At the PET-OMat-S+D3(BJ) (machine-learned potential) level, Zn substituting for Cd (next to 4 Se) in Cd4HgS3Se2 (Cm) (1 in 12) shows a ΔE$_{sub}$ of -0.24 eV.
According to r²SCAN-L, lead on the tin site in ordered Ta$_{0.5}$Nb$_{0.5}$Sn$_{2}$ (I4/mcm) (1 in 16) (remark: doubtful: it includes the strain energy of another functional's geometry) has a ΔE$_{sub}$ of 0.48 eV.
According to LDA, gallium on the magnesium site (site 1 of 2) in ordered Mg$_{0.75}$Cd$_{0.25}$O (Pmn2$_{1}$) (1 in 12) (remark: doubtful: it includes the strain energy of another functional's geometry) has a ΔE$_{sub}$ of 1.72 eV.
At the MACE-MPA-0 (machine-learned potential) level, Mg substituting for V in VSe (Cmcm) (1 in 16) (remark: doubtful: it relaxed to a cell whose proportions differ from the given one's by over 8%) shows a ΔE$_{sub}$ of -1.50 eV.
At the LDA level, tellurium on the sulfur site (site 2 of 3) in Cu$_{2}$ZnSnS$_{3}$Se (P1) (1 in 12) (remark: doubtful: it includes the strain energy of another functional's geometry) shows a ΔE$_{sub}$ of 1.12 eV.
At the PBEsol level, silicon on the aluminum site in GdAlO$_{3}$ perovskite (Pnma) (1 in 8) shows a ΔE$_{sub}$ of 2.25 eV.
According to PET-MAD-S 1.6 (machine-learned potential), silicon on the aluminum site in CaAl$_{2}$Te$_{4}$ (Cccm) (1 in 12) has a ΔE$_{sub}$ of 1.59 eV.
At the optB86b-vdW level, germanium on the silicon site in δ-FeAl$_{3}$Si$_{2}$ (Pbcn) (1 in 8) (remark: doubtful: it includes the strain energy of another functional's geometry) shows a ΔE$_{sub}$ of 0.18 eV.
At the PET-MAD-S 1.6 (machine-learned potential) level, platinum on the niobium site in cubic Nb$_{3}$Sn (1 in 24) shows a ΔE$_{sub}$ of -0.33 eV.
According to r²SCAN, fluorine on the oxygen site (4-fold site) in Mn$_{2}$Sb$_{2}$O$_{7}$ (Fd-3m) (1 in 28) (remark: not the ground state) has a ΔE$_{sub}$ of -1.06 eV.
According to PBEsol, chromium on the molybdenum site (12-fold site) in Mo$_{3}$B$_{2}$ (P4/mbm) (1 in 18) has a ΔE$_{sub}$ of -0.21 eV.
At the r²SCAN+D3(BJ)-ATM+SOC level, copper on the zinc site in Nb$_{4}$ZnSnC$_{2}$ (P-6m2) (1 in 4) (remark: doubtful: it includes the strain energy of another functional's geometry) shows a ΔE$_{sub}$ of 0.73 eV.
At the r²SCAN+rVV10 level, silver on the indium site in Sr$_{2}$AuIn$_{6}$ (P-3m1) (1 in 36) (remark: doubtful: the k-mesh, or the interpolation on it, may be too coarse) shows a ΔE$_{sub}$ of 0.43 eV.
At the PBEsol level, molybdenum on the indium site in zinc blende InSb (F-43m) (1 in 16) shows a ΔE$_{sub}$ of 3.04 eV.
At the HSE06 level, Ga substituting for Sn in Cu2CdSnS2Se2 (C2) (1 in 4) shows a ΔE$_{sub}$ of -0.12 eV.
According to r²SCAN+D3(BJ)-ATM+SOC, indium on the copper site in chalcopyrite CuAlSe$_{2}$ (1 in 10) (remark: doubtful: it includes the strain energy of another functional's geometry) has a ΔE$_{sub}$ of 1.76 eV.